First-principles data

With AM05, we obtain for Au2 C3 Ga2 (R3m, no. 160) a density of states within about 0.2 eV of the Fermi level of 0.406 states/eV per atom.

Calculations on Eu2ZnH6 (P-3m1) with DFT-PBEsol yield an elastic constant C13 of 34.08 GPa, an elastic constant C33 of 119.3 GPa, an elastic constant C44 of 46.97 GPa, a largest spin moment on one atom of 6.662 μB, a Poisson's ratio (Hill average) of 0.201 and a longitudinal speed of sound in a polycrystal of 4.320 km/s.

Calculations on Ag9 Au2 Mn1 (P4/mmm, no. 123) with DFT-PBEsol yield a calculated band gap of 0.00 eV.

With rev-vdW-DF2, we obtain for VSnPtSe6 (P3m1) an energy of formation of -0.42 eV per atom.

With DFT-HSE06, we obtain for AgZnGaSe3 (Cm) (+1% uniaxial strain along [010]) a lattice constant a of 13.60 Å, a lattice constant b of 4.068 Å, a lattice constant c of 5.917 Å, a density of 5.401 g/cm³, a mean distance to the nearest neighbour of 2.453 Å and a shortest distance from Se to its first shell of neighbours of 2.364 Å.

Calculations on As2 In4 Sr1 (C2/m, no. 12) (with the lattice vectors of BaIn4As2) with DFT-PBEsol yield a density of states within about 0.2 eV of the Fermi level of 0.409 states/eV per atom.

With optB88-vdW, we obtain for Mo2 Nb1 Te6 (C2/m, no. 12) (with the lattice vectors of Mo2VTe6) a net moment of 0.02 μB per atom.

Calculations on Au2 Ni5 Sb1 (I4/mmm, no. 139) (with the lattice vectors of Ni5Mn2Sb) with DFT-r2SCAN yield a density of states within about 0.2 eV of the Fermi level of 0.708 states/eV per atom, a shear modulus (Hill average) of 81.87 GPa, a Young's modulus (Hill average) of 223.8 GPa, an elastic constant C11 of 368.7 GPa, an elastic constant C12 of 263.7 GPa and an elastic constant C13 of 236.8 GPa.

Calculations on Au3 Co3 Fe1 (Cm, no. 8) (under uniaxial strain of +3% in the [100] direction, other dimensions fixed) with DFT-HSE06 yield a calculated band gap of 0.00 eV.

Calculations on Ag2 Ba1 Mg1 O8 Ta2 (P-3, no. 147) with N12 yield a calculated smallest direct gap of 2.886 eV.

Calculations on BaCuAlH6 (F-43m) with PET-MAD-S 1.6 (machine-learned potential) yield an elastic constant C11 of 22.20 GPa, an elastic constant C12 of 71.11 GPa and an elastic constant C44 of 5.86 GPa.

With DFT-PBEsol, we obtain for HgBe7S6Se2 (P3m1) an onset of strong absorption (10 per μm) of 3.670 eV, a reflectance at 589 nm of 21.46 %, a refractive index at 589 nm of 2.724, an extinction coefficient at 589 nm of 0.061, a refractive index at 193 nm of 3.382 and an extinction coefficient at 193 nm of 2.517.